Within PBEsol on r2SCAN geometries, the recoil ejection of SiH from the surface of Si(100)-(2×1), with one NH2 and one H on each dimer, and every NH2 on the same side of the row (center-of-mass impulse on SiH along the outward normal, with its Si atom 2.28 Å below the highest atom and 3 Si-Si bonds to the substrate, cell area 1.18 nm², T = 0 K) (remark: the same calculation in r2SCAN missed its lab check on differences between elements' cohesive energies) is found to have an E_removal (neutral SiH to infinite separation, unrelaxed) of 7.05 eV.